Simulation summary

[r²SCAN] tetragonal SnGa₂Au₅La [P4/mmm]: density of states at the Fermi energy including spin-orbit interaction = 0.38 per eV per atom